Calculated properties

Q: What does DFT-r2SCAN give for an O atom (bonded to 1 Ga and 3 Zn; 3.05 Å from the defect) at an O vacancy holding one H (charge -1; as H on metal; the missing O was bonded to 1 In and 2 Zn; nearest metals Zn at 1.2 Å, In at 1.8 Å, Zn at 2.0 Å, Zn at 3.2 Å and Zn at 3.3 Å) in amorphous In-Ga-Zn oxide (In:Ga:Zn = 2:1:3) (remark: such values missed their lab check; a learned potential made the glass; it may ionize in a larger cell; metals trap two of the electrons, and in HSE06 such forms are almost never as stable as charge +1; the sign means little, as η is near 1)?
A: The ¹⁷O quadrupolar coupling constant C_Q is 2.51 MHz and the η (EFG) is 0.98.

Task: estimate the PBEsol on HSE06 geometries result for C on O's site with added F (charge +5; 4.4 Å into the amorphous InGaZnO4 from the interface; nearest its centre are O at 1.6 Å, C at 1.8 Å and F at 1.8 Å) in a stack of bilayer model 2 of a-SiO2 on top of a-InGaZnO4 (remark: atoms' shifts narrowly missed their lab check; one small model of the interface; includes a wider rearrangement of the stack; an unsure alignment; atoms move off their sites).
Answer: initial-state Ga 2p binding energy shift due to the defect, for a single atom 3.7 Å from the defect centre 0.86 eV, initial-state Ga 2p binding energy shift due to the defect, for a single atom 3.9 Å from the defect centre 0.52 eV, initial-state O 1s binding energy shift due to the defect, for a single atom 4.2 Å from the defect centre 0.73 eV, initial-state O 1s binding energy shift due to the defect, for a single atom 4.4 Å from the defect centre 0.71 eV and initial-state Zn 2p binding energy shift due to the defect, for a single atom 4.5 Å from the defect centre 0.45 eV

Task: estimate the r2SCAN+rVV10 result for the etch step PF3(g) → F (on 2 Mg) + PF2 (on 2 Mg and 1 O), with the surface's Mg-O parted (PF3 breaking its P-F bond) on clean (100) facet of MgO (periodic slab with a lateral area of 1.41 nm²) (remark: the product is barely a minimum).
Answer: change in surface-normal dipole per cell with products adsorbed vs. the pre-reaction surface (outward positive) -0.45 e Å

Task: estimate the DFT-HSE06 result for an extra carbon atom in an interstitial position near the Al2O3/SiC(0001) boundary (4H polytype) (3.6 Å into the 4H-SiC from interface 2, the C face, (000-1), of 4H-SiC against Al2O3, bonded to 1 C + 3 Si at charge +2, bonded to 1 C + 3 Si at charge -2) (remark: one site in one model; not converged with the cell's size; this method missed its lab check; includes rebonding).
Answer: configuration coordinate displacement ΔQ for the +2/0 transition 6.3 amu^½ Å

Task: estimate the HISS result for O interstitial in amorphous In-Ga-O (In:Ga = 3:1) (site whose q = 0 relaxed structure is a peroxide, cation distances 2.11 Å (In) and 2.13 Å (In) for one O, 2.12 Å (In) and 2.14 Å (Ga) for the other) (remark: a learned potential made the glass; not checked against measurements, and a related check on crystals missed; a single hole may be bound too weakly; one site in one model; includes a lasting rearrangement of the glass).
Answer: (0/-) thermodynamic transition level below the conduction band edge 1.05 eV, (-/2-) thermodynamic transition level below the conduction band edge 1.58 eV, (0/-) thermodynamic transition level above the valence band edge 2.14 eV and (-/2-) thermodynamic transition level above the valence band edge 1.61 eV

Task: estimate the LDA on r2SCAN+rVV10 geometries result for a Pca2_1 ZrO2 (001) slab in vacuum (6 cation layers) (P ∥ c, 1×2 supercell of area 53 Å², 2 OH⁻/H⁺ adsorbate pairs on the +/− polar faces, 2 Nd on Zr sites plus 1 V_O, dopants in the first cation layer at the + face) (remark: the same calculation in r2SCAN+rVV10 missed its lab check; includes a lasting rearrangement of the host; includes a rearrangement of a face with the dopants in the middle).
Answer: E_seg (vs. film center, < 0 favorable) -0.444 eV per Nd

Task: estimate the PBEsol at r2SCAN's lattice result for O on As's site next to a vacancy of Ga in zinc-blende GaAs (space group F-43m) (charge 0, C3v symmetry) (remark: another spin is lower in r2SCAN).
Answer: average O–Ga bond length (3 bonds of the defect O, 64-site supercell, single k-point) 2.001 angstrom

Task: estimate the DFT-HSE06 result for the C_O–Cu_i pair in alpha-quartz silica (global-minimum configuration found for each charge state) (remark: the supercell may bias an open shell's anisotropy; not checked against measurements).
Answer: P_min (q = 0), lowest principal value of the elastic dipole tensor Pij (P > 0 for expansion) 2.6 eV, median of the three elastic dipole tensor eigenvalues for the defect with charge 0 (positive when the crystal tends to expand) 3.9 eV and elastic dipole tensor, max. principal value (q = 0, > 0 for expansion) 9.5 eV